Simulation summary

At the HSE06 hybrid DFT level, AsGaOSr (space group P6_3mc, no. 186) shows a computed electronic band gap of 2.1 eV.
According to HSE06 hybrid DFT, InNa5O4 (space group Pmmn, no. 59) has a computed electronic band gap of 3.3 eV.
According to r2SCAN meta-GGA, MgO4Sc2 (space group Fd-3m, no. 227) has a computed electronic band gap of 4.5 eV.
According to HSE06 hybrid DFT, FNO (space group P2_12_12_1, no. 19) has a computed electronic band gap of 4.9 eV.
At the r2SCAN meta-GGA level, InPtSc (space group P-62m, no. 189) shows a computed electronic band gap of 0.0 eV.
According to HSE06 hybrid DFT, K3SbSe4 (space group R3c, no. 161) has a computed electronic band gap of 2.4 eV.
According to DD-RSH-CAM with spin-orbit coupling, GaMg2N4Sb (space group Pmn2_1, no. 31) has a computed electronic band gap of 3.2 eV.
According to HSE06 with spin-orbit coupling, CaSc2Te4 (space group P2/m, no. 10) has a computed electronic band gap of 0.5 eV.
According to HSE06 hybrid DFT, Rb2AgScF6 (space group Fm-3m) has a computed electronic band gap of 5.2 eV.
At the HSE06 hybrid DFT level, AgMgF3 (space group R-3c) shows a computed electronic band gap of 4.3 eV.
At the HSE06 with spin-orbit coupling level, lapieite (CuNiS3Sb) shows a computed electronic band gap of 1.3 eV.
At the HSE06 hybrid DFT level, MgIn2O4 (space group Imma) shows a computed electronic band gap of 3.0 eV.
At the HSE06 hybrid DFT level, HfP2Sr (space group I-42d, no. 122) shows a computed electronic band gap of 1.7 eV.
At the HSE06 hybrid DFT level, K2MnS2 (space group Ibam, no. 72) shows a computed electronic band gap of 3.6 eV.
According to HSE06 hybrid DFT, GeO4Zn2 (space group Imma, no. 74) has a computed electronic band gap of 3.2 eV. When GeO4Zn2 (R-3) is measured, the band gap is 4.68 eV.
According to DD-RSH-CAM, Mg2N3V (space group Cmc2_1, no. 36) has a computed electronic band gap of 3.8 eV.
According to HSE06 hybrid DFT, CdMgTe4Zn2 (space group I-4, no. 82) has a computed electronic band gap of 2.2 eV.
At the HSE06 hybrid DFT level, Ga3InO6 (space group R3, no. 146) shows a computed electronic band gap of 3.9 eV. Experimentally, (In0.25Ga0.75)2O3 (alloy) has a band gap of 4.55 eV (PLD film).
According to HSE06 hybrid DFT, AlGd3O6 (space group Cmc2_1, no. 36) has a computed electronic band gap of 5.8 eV.
At the r2SCAN meta-GGA level, ScZr6N8 (space group Fm-3m) shows a computed electronic band gap of 0.0 eV.
According to HSE06 hybrid DFT, As3Ga3In2S3 (space group Pmm2, no. 25) has a computed electronic band gap of 1.7 eV.
At the r2SCAN meta-GGA level, Ni6Sc12Si (space group Im-3, no. 204) shows a computed electronic band gap of 0.0 eV.
According to HSE06 hybrid DFT, Bi3Na25O18 (space group P-3, no. 147) has a computed electronic band gap of 1.8 eV.
At the HSE06 hybrid DFT level, Cu2ZnGeTeS3 (space group P1) shows a computed electronic band gap of 1.5 eV.